Computed values

Within an optimally tuned hybrid (PBE-based, with a spin-orbit correction), O2 Te1 in #43 is found to have a calculated excess of the least direct gap over the band gap, by the optimally tuned hybrid of 0.59 eV.
Cl1 Cs1 H1 I1 in #127 was studied in an optimally tuned hybrid (PBE-based, with a spin-orbit correction), where its calculated excess of the least direct gap over the band gap, by the optimally tuned hybrid equals 0.00 eV.
As1 O4 Sb1 in #11 was studied in an optimally tuned hybrid (PBE-based, with a spin-orbit correction), where its calculated excess of the least direct gap over the band gap, by the optimally tuned hybrid equals 0.25 eV.
Within an optimally tuned hybrid (PBE-based, with a spin-orbit correction), Na2 O3 Te1 in #14 is found to have a calculated excess of the least direct gap over the band gap, by the optimally tuned hybrid of 0.05 eV.